Within PBE+D3(BJ), In4Ga4SSe7 (space group Pm) (+2.4% uniaxial strain along [010], other dimensions held) (remark: doubtful: the gap is so narrow that the bands may be inverted) is found to have a directionally averaged hole effective mass (harmonic mean) of 0.121 mₑ. TiO2-II (space group Pbcn) was studied in rev-vdW-DF2, where its directionally averaged hole effective mass (harmonic mean) equals 1.082 mₑ. Experiment gives TiO2 (anatase, I41/amd) a hole mass of 0.8 m_e (298 K). Within r2SCAN+rVV10, monoclinic AlInSc3N5 (space group C2/c) (remark: doubtful) is found to have a directionally averaged hole effective mass (harmonic mean) of 0.494 mₑ. tetragonal Ca2SrF6 (space group I4/mmm) was studied in r2SCAN+D3(BJ) (remark: doubtful), where its directionally averaged hole effective mass (harmonic mean) equals 2.119 mₑ.